With r2SCAN, we obtain for cubic LiPd2Sn [Fm-3m, no. 225] an interband ε2 (3 eV) of 5.8 and an interband ε2 (5 eV) of 5.7. Calculations on triclinic Cr3W(PO4)6 [P1, no. 1] with r²SCAN+U yield an elastic constant (C24) of 5.6 GPa, an elastic constant (C25) of -0.1 GPa, an elastic constant (C26) of -0.4 GPa, an elastic constant (C34) of -2.1 GPa, an elastic constant (C35) of 0.2 GPa and an elastic constant (C36) of -0.2 GPa. Calculations on monoclinic GdBiBr6 [C2, no. 5] with r²SCAN+rVV10 yield a formation energy of -1.45 eV per atom. Calculations on cubic ZnBe3Te4 [P-43m, no. 215] with r²SCAN+SOC yield a valence split off energy of 0.90 eV, a valence spin splitting of 0.00 meV and a conduction spin splitting of 0.00 meV. Calculations on MnRh4Al5 [P4/mmm] with r2SCAN yield a magnetisation of 0.25 T and a spin polarisation at Fermi level of 20 %. Calculations on hexagonal LuNiAl [P-62m, no. 189] with r2SCAN yield a mean interband ε2 from 800 to 2500 nm of 32. Calculations on monoclinic Cs4CuP2Cl12 [C2/m, no. 12] with r²SCAN+rVV10 shifted to the HSE06 gap yield a computed onset above band gap of 0.04 eV, an onset of direct absorption at 10 per μm of 2.26 eV, a direct absorption at 589 nm of 0.00 per μm and an efficiency of an ideal solar cell 0.5 μm thick by direct absorption of 14.2 %. With r²SCAN+rVV10 shifted to the HSE06 gap, we obtain for tetragonal Tl3ZnCl5 [I4/mcm, no. 140] a refractive index at 589 nm (across c) of 2.13 and a refractive index at 589 nm (along c) of 2.09. Calculations on tetragonal MnPd9Sb2 [P4/mmm, no. 123] with r2SCAN yield a volume of 15.8 Å³ per atom. With r2SCAN, we obtain for TaV [Cmcm] a computed band gap with spin-orbit coupling of 0.00 eV. Calculations on tetragonal BiCu2AlSe4 [I-42m, no. 121] with r²SCAN shifted to the HSE06 gap+SOC yield a refractive index at long wavelengths of 3.19, an electronic permittivity of 10.2, a refractive index at 589 nm of 2.96, a birefringence at long wavelengths of 0.337, a birefringence at 589 nm of 0.620 and an onset of direct absorption at 1 per μm of 1.28 eV. With r2SCAN, we obtain for hexagonal Ca3In [P6_3/mmc, no. 194] a permittivity at 633 nm (ε1) of -4.9 and a permittivity at 633 nm (ε2) of 14. Calculations on TiSnF6 [C2/c] with r2SCAN yield a hole mass (at 2° from the normal to the ab plane) of 1.5 m_e, a hole mass (at 2° from a) of 1.6 m_e and a hole mass (along b) of 2.1 m_e. With r2SCAN, we obtain for Ti2PtAu [P4/mmm] a mean spins with what they induce (Ti) of 0.90 μB. With r²SCAN+rVV10, we obtain for orthorhombic Ba3Pt2Bi3 [Cmcm, no. 63] a unscreened plasma energy of free electrons of 2.41 eV, a least unscreened plasma energy over polarisations of 2.02 eV, a lowest plasmon of 11.14 eV, a sunlight absorbed by an opaque piece of 58 %, a daylight through a 10 nm film of 34 % and a width of hyperbolic range of 0.00 eV. With r2SCAN, we obtain for Chevrel-phase ErMo6Se8 an interband ε2 (0.5 eV) of 8.6, an interband ε2 (0.75 eV) of 4.0, an interband ε2 (1 eV) of 2.3, an interband ε2 (1.25 eV) of 2.6, an interband ε2 (1.5 eV) of 5.5 and an interband ε2 (2 eV) of 12. With r2SCAN, we obtain for ScMgSn [P63/mmc] a field gradient Vzz (Sc) of -2.77 ×10²¹ V/m², a field gradient's asymmetry (Sc) of 0.00, a quadrupole coupling size (Sc) of 14.7 MHz, a highest NQR line (Sc) of 3.16 MHz, a field gradient Vzz (Mg) of 1.22 ×10²¹ V/m² and a field gradient's asymmetry (Mg) of 0.00. With r²SCAN shifted to the HSE06 gap, we obtain for monoclinic Na3Cd2RuO6 [C2/m, no. 12] a computed onset above band gap of 0.00 eV, an onset of direct absorption at 10 per μm of 2.72 eV, a direct absorption at 589 nm of 0.00 per μm and an efficiency of an ideal solar cell 0.5 μm thick by direct absorption of 11.8 %. Calculations on rhombohedral K2PuNb3O12 [R-3m, no. 166] with r²SCAN+U yield an electrons per atom (filled shells, K 3p) of 6.0, a band centre from the valence band top (filled shells, K 3p) of -12.29 eV, an electrons per atom (filled shells, Pu 6d) of 1.6, a band centre from the valence band top (filled shells, Pu 6d) of -3.52 eV, an electrons per atom (filled shells, Pu 5f) of 4.7 and a band centre from the valence band top (filled shells, Pu 5f) of -2.14 eV. With r2SCAN, we obtain for AgRh(PO4)2 [P-1] a magnetic moment of 0.16 μB per atom. With r2SCAN, we obtain for Zr4RhCu [P4/mmm] a states at the Fermi level per eV per atom of its element (Zr 4d) of 0.55, a states at the Fermi level per eV per atom of its element (Rh 4d) of 0.62 and a states at the Fermi level per eV per atom of its element (Cu 3d) of 0.099. Calculations on cubic Mo6GaGe [Pm-3, no. 200] with r2SCAN yield an electrons per atom (filled shells, Mo 4d) of 5.3, a band centre from the Fermi level (filled shells, Mo 4d) of -2.91 eV, an electrons per atom (filled shells, Ga 4s) of 1.0, a band centre from the Fermi level (filled shells, Ga 4s) of -7.95 eV, an electrons per atom (filled shells, Ga 4p) of 2.3 and a band centre from the Fermi level (filled shells, Ga 4p) of -3.58 eV. With r²SCAN+rVV10, we obtain for orthorhombic chromium selenide bromide (CrSeBr) [Pmmn, no. 59] a field gradient Vzz (Cr) of 2.92 ×10²¹ V/m², a field gradient's asymmetry (Cr) of 0.37, a quadrupole coupling size (Cr) of 10.6 MHz, a highest NQR line (Cr) of 5.41 MHz, a field gradient Vzz (Se) of 5.23 ×10²¹ V/m² and a field gradient's asymmetry (Se) of 0.95. With HSE06, we obtain for triclinic Li2SrHgF8 [P-1, no. 2] a computed least direct gap of 1.56 eV, a computed band gap with spin-orbit coupling of 1.61 eV and a computed least direct gap with spin-orbit coupling of 1.63 eV. Calculations on Ti2NbN [R-3m] with r2SCAN yield a resistivity times mean free path along worst axis of 13.4 ×10⁻¹⁶ Ω m². Calculations on Ba2Cu3O4Br2 [I4/mmm] with r²SCAN+U yield a computed band gap of 0.44 eV. Calculations on Pr2Cu2Cd [C2/m] with r2SCAN yield a bulk modulus of 58 GPa. Calculations on orthorhombic LaNi6Zn6 [Immm, no. 71] with r2SCAN yield an absorption of a small sphere in water (400 to 700 nm) of 18 μm²/μm³ and an absorption of a small sphere in water (700 to 1350 nm) of 3.8 μm²/μm³. With r2SCAN, we obtain for rhombohedral Cs2Ti(BO3)2 [R-3m, no. 166] an electron effective mass of 1.90 electron masses. Calculations on monoclinic ScHf4Ti [C2, no. 5] with r2SCAN yield a volume of 21.7 Å³ per atom. Calculations on brannerite-type magnesium metavanadate with r²SCAN+rVV10 shifted to the HSE06 gap yield a refractive index at long wavelengths of 2.07, an electronic permittivity of 4.30, a refractive index at 589 nm of 2.15, a birefringence at long wavelengths of 0.197, a birefringence at 589 nm of 0.226 and a Abbe number of 21. With r2SCAN, we obtain for tetragonal SrMgRhZn2 [P4/mmm, no. 123] an electrons per atom (filled shells, Rh 4d) of 9.0, a band centre from the Fermi level (filled shells, Rh 4d) of -2.50 eV, an electrons per atom (filled shells, Zn 3d) of 10 and a band centre from the Fermi level (filled shells, Zn 3d) of -7.00 eV.